compound & space group & functional & result \\
\hline
NbCuZn11 & C2/m, No. 12 & r2SCAN & states at the Fermi level per eV per atom of its element (Nb 4d) 1.37; states at the Fermi level per eV per atom of its element (Cu 3d) 0.050; states at the Fermi level per eV per atom of its element (Zn 3d) 0.006 \\
MgAg2Au3 & Cmmm, No. 65 & r2SCAN & states at the Fermi level per eV per atom of its element (Ag 4d) 0.042; states at the Fermi level per eV per atom of its element (Au 5d) 0.070 \\